Simulation summary

According to PBE+U, a neutral O interstitial in Ba2CoO4 (Pnma) (28-atom cell) (remark: not the ground state) has a total spin magnetic moment of the cell of 18 Bohr magnetons and a maximum atom-resolved spin moment of 3.160 Bohr magnetons.